Computed values

[OFR2] Ge3SeS2 in Ima2, #46 (remark: doubtful: it includes the strain energy of another functional's geometry): mixing energy relative to GeS and GeSe in the Amm2 structure = 2.383 meV/atom